Compound, Symmetry, Functional, Formation energy [eV per atom]
Fe2Ga3Al3, P2/m, GGA-PBE, -0.28